reaction SiBr2Cl* → SiBrCl* + Br* on Si-terminated ZrSi2(021) (axes c < a < b)
functional: rev-vdW-DF2
remark: not checked against measurements
ΔE<sub>rxn</sub> (species adsorbed separately): -0.81 eV

gas-phase dissociative electron attachment e⁻ + ZrF(NMe2) → Zr(NMe2) + F⁻
functional: r²SCAN-D4//ωB97X-D3(BJ)
remark: not checked against measurements; a ground state's spin is unsure
reaction threshold energy from thermochemistry at 0 K: 3.64 eV

SiO<sub>2</sub> on biaxially strained Si<sub>0.75</sub>Ge<sub>0.25</sub>(001) (in-plane lattice constant of Si), Si dangling bond (backed by two Si and one Ge, a centre of the Pb family) near the interface, 0.9 Å into the Si0.75Ge0.25 from interface 1, total charge 0, reaction: Si• + H2O → Si-OH + H
functional: HISS
remark: one path at one site in one model; the released atom ends up bonded, not free; not checked against measurements
barrier for the forward reaction: 1.12 eV

aluminum–cerium co-doped tetragonal Hf<sub>0.5</sub>Zr<sub>0.5</sub>O<sub>2</sub> (P42/nmc), on 6.25% and 3.12% of cation sites respectively, with 1.56% of O sites vacant as compensation, stress-free, Zr<sub>15</sub>Hf<sub>14</sub>Al<sub>2</sub>CeO<sub>63</sub> SQS supercell, one configuration
functional: HSE06 on r²SCAN+rVV10 geometries
remark: the same calculation in r2SCAN+rVV10 missed its lab check; the tetragonal cell is distorted, and is tetragonal only on average
energy difference from the polar Pca2_1 phase, E − E(Pca2_1): -24.1 meV per formula unit

CNC(CH₂)NC(a) → CH₂CNC(a) + CN(a), CoSi(100), Co/Si termination
functional: optB88-vdW//rev-vdW-DF2
remark: the same calculation in rev-vdW-DF2 missed its lab check
transition-state energy relative to the adsorbed reactant: 1.15 eV

cleavage of the Hf–O bond of the hafnium silicate cluster model HfF<sub>3</sub>-OSi(OH)<sub>3</sub> by OH⁻ in water, hydrolysis reaction, 3 additional explicit waters, etchant concentration 1 mol/L
functional: B3LYP-D4/C-PCM
remark: this method missed its lab check; rough, as its top isn't a saddle; the metal has fewer neighbors than in many solids, so may react far more easily than its film; the metal may hold too few waters; ωB97M-V's barriers on metals are below measured ones; forms with a further bridge, which can be much lower, were left out
free-energy increase ΔG at 25 °C between the two states identified by ωB97M-V as setting the barrier: 52.7 kJ/mol

(111) face of bare copper, ordered monolayer of the carboxylic acid C19H38O2 (R-COOH → RCOO* + ½ H2, R = octadecyl), 4.55 molecules/nm², 1 per cell
functional: rev-vdW-DF2
remark: this kind of calculation missed its lab check; such changes were mostly too negative
Φ<sub>coated</sub> − Φ<sub>uncoated</sub>: -1.14 eV

2H-MoSe<sub>2</sub>:As (P63/mmc, [As] = 6.7×10²⁰ cm⁻³, 2.08% of Se sites), non-SOC calculation, bulk layered phase, ordered array of charge-neutral dopants, undoped lattice constants from r2SCAN+rVV10
functional: HSE06 on r²SCAN+rVV10 geometries
remark: this method missed its lab check
calculated change in E<sub>g</sub> with doping (host-like valence edge to host-like conduction edge): -0.100 eV

GaN (gallium(III) nitride), iron replacing gallium, charge 0, spin 5/2, about C3v symmetry, nucleus: Ga with 4 N at 1.95 to 1.96 Å, 5.19 Å from the atom with the most spin
functional: PBEsol on HSE06 geometries
⁶⁹Ga quadrupolar coupling constant C<sub>Q</sub>: 2.40 MHz
spin density integrated over the atom's Voronoi cell: 0.001 electrons

Ge-substituted GaN (P63mc, N-site dopant fraction 6.25%, dopant concentration 2.7×10²¹ cm⁻³), periodic dopants in the neutral charge state, lattice vectors of the r2SCAN-relaxed undoped host
functional: DFT-r2SCAN
remark: not checked against measurements
mean Δa/a<sub>0</sub> (free cell): 1.648 %
relative c-axis expansion expected on cell optimization: 2.445 %
lattice strain ε<sub>⊥c</sub> for an unconstrained cell: 1.249 %
ratio of linear lattice strain to dopant concentration, ε/N: 6.00 Å³
calculated energy gap change attributable purely to doping-induced lattice strain: -0.371 eV

Al substituting for Mo at the (211) twin boundary in C11b MoSi2, one solute atom per 0.85 nm²
functional: DFT-PBEsol
remark: not checked against measurements
free-surface minus interface segregation energy per solute atom (Rice-Wang, negative = embrittling), with the most stable site on either fracture surface: -1.82 eV

a-SiO<sub>2</sub>/a-InGaZnO<sub>4</sub> interface with a nearby oxygen vacancy, 0.7 Å into the a-InGaZnO<sub>4</sub> from interface 2
functional: HISS
remark: one site in one model; one charge is only metastable; the glass itself may hold the carrier; a lower structure may be missing; the same calculation in HSE06 missed its lab check
Fermi level above the amorphous InGaZnO<sub>4</sub> VBM at which charge states +2 and +1 have equal formation energy: 4.19 eV
Fermi level above the amorphous InGaZnO<sub>4</sub> VBM at which charge states +2 and 0 have equal formation energy: 3.94 eV

amorphous In-Ga-Zn oxide (In:Ga:Zn = 5:1:3), 8 Ga atoms, defect-free, quenched sample 2
functional: DFT-r2SCAN
remark: not checked against measurements; a learned potential made the glass
average initial-state chemical shift in Ga 1s binding energy for the 8 sites that are 4-fold coordinated by oxygen, referenced to the mean over all gallium sites: 0.00 eV

one copper atom on an unsupported 1H-phase WSe<sub>2</sub> monolayer with one selenium vacancy on the upper side
functional: HSE06+rVV10 on r²SCAN+rVV10 geometries
remark: not checked against measurements; the path crosses beside the opening
penetration barrier from above, relative to the landing site: 3.99 eV
E<sub>a</sub> for penetration of the sheet from below, from the landing site: 2.36 eV

Al<sub>3</sub>Ni (space group Pnma)
functional: DFT-PBEsol
remark: not checked against measurements
specific Sharvin conductance, (111) plane: 0.501 ×10¹⁵ S/m²
⟨G/A⟩ in the ballistic limit, averaged over all plane normals: 0.506 ×10¹⁵ S/m²

gas-phase reaction of ScCl3 with (CH3)2NNH2 to form Sc(CH3N(CH3)NH)Cl2 by proton transfer and HCl elimination
functional: collision-limit rate theory on CCSD(T)//ωB97X-D3(BJ)
remark: the same calculation in ωB97M-V missed its lab check on rates; no saddle was found, and the real rate may be far lower; the pair may be trapped as a complex
decadic logarithm of an upper limit on the reaction rate constant in cm³ per molecule per second at 100 °C in the high-pressure limit: -10.8
decadic logarithm of an upper limit on the reaction rate constant in cm³ per molecule per second at 200 °C in the high-pressure limit: -10.7
decadic logarithm of an upper limit on the reaction rate constant in cm³ per molecule per second at 300 °C in the high-pressure limit: -10.6
decadic logarithm of an upper limit on the reaction rate constant in cm³ per molecule per second at 400 °C in the high-pressure limit: -10.6

Si(100)-(2×1), with one Cl on each dimer atom, GeCl4 adsorbed, 1.18 nm² cell, gas at 10 Pa
functional: transition-state theory on r²SCAN+rVV10
remark: not checked against measurements
log10 of the equilibrium fractional coverage of the molecular (non-dissociated) precursor state at 250 °C, ignoring its reactions: -9.8

amorphous In-Ga-Zn oxide (In:Ga:Zn = 1:4:1), Zn atom (bonded to 4 O; 3.38 Å from the defect) at an O vacancy holding one H (charge +1; as H on metal; the missing O was bonded to 1 In and 2 Ga; nearest metals Ga at 1.7 Å, Ga at 1.9 Å, In at 2.2 Å, Ga at 3.4 Å and In at 3.4 Å)
functional: DFT-r2SCAN
remark: such values missed their lab check; a learned potential made the glass
zinc-67 quadrupolar coupling C_Q: 24.3 MHz
quadrupolar asymmetry parameter η<sub>Q</sub>: 0.82

low quartz (silicon dioxide), interstitial boron, in the q = +1 charge state
functional: DFT-r2SCAN
remark: the vacancy's electrons may be shared out unevenly
Bader effective charge of an individual O atom at a distance of 0.6 Å from the defect center: -1.61 e
Bader effective charge of an individual O atom at a distance of 1.8 Å from the defect center: -1.60 e
Bader effective charge of an individual Si atom at a distance of 2.1 Å from the defect center: 3.23 e
Bader effective charge of an individual O atom at a distance of 2.3 Å from the defect center: -1.64 e
Bader effective charge of an individual Si atom at a distance of 2.7 Å from the defect center: 2.31 e
Bader effective charge of an individual O atom at a distance of 2.9 Å from the defect center: -1.61 e

free pair of neutral cesium and osmium atoms, lowest-energy state found, with respect to the isolated atoms
functional: scalar-relativistic MP2
remark: not checked against measurements
pair interaction energy at an interatomic distance of 1.1 Å: 213.1 eV

non-crystalline In–Ga–Zn oxide with [In]:[Ga]:[Zn] = 1:2:1, O atom (of a hydroxyl; neighbours Ga at 1.93 Å (which has 5 O), In at 2.33 Å (4 O); H at 0.975 Å; 0.98 Å from the defect) at interstitial H (charge -1; as a hydroxyl; nearest metals Ga at 2.5 Å, Ga at 2.6 Å, Zn at 2.6 Å, In at 2.8 Å and Ga at 2.8 Å)
functional: LAK on r²SCAN geometries
remark: such values missed their lab check; a learned potential made the glass; it may ionize in a larger cell; metals trap two of the electrons, and in HSE06 such forms are almost never as stable as charge +1
nuclear quadrupole coupling constant C_Q of ¹⁷O: -6.29 MHz
quadrupolar asymmetry parameter η<sub>Q</sub>: 0.47

interstitial H in amorphous InGaZnO4 of low density (5.24 g/cm³), 168-atom sample no. 7
functional: HISS
remark: a learned potential made the glass; the activation energy is too high, to judge by measurements
long-range migration barrier from the lowest-energy site, charge state +1: 1.64 eV

TiN (titanium mononitride), cobalt replacing titanium
functional: DFT-PBEsol
remark: not checked against measurements
relaxation volume: -1.0 Å³
solute local moment: 1.9 Bohr magnetons
change in total magnetic moment due to the defect: 2.4 Bohr magnetons
strain derivative of the formation energy under tensile biaxial strain in the (001) plane: 30 meV/%
formation energy change per unit tensile strain under [100] uniaxial stress: 13 meV/%

amorphous indium gallium oxide with an atomic In:Ga ratio of 1:2, Ga atom (bonded to 4 O; 3.68 Å from the defect) at an O vacancy (charge 0; the missing O was bonded to 2 In and 2 Ga; nearest metals Ga at 1.5 Å, In at 1.9 Å, In at 2.3 Å, Ga at 2.5 Å and Ga at 3.4 Å)
functional: LAK on r²SCAN geometries
remark: such values missed their lab check; a learned potential made the glass
nuclear quadrupole coupling constant C_Q of ⁷¹Ga: 18.1 MHz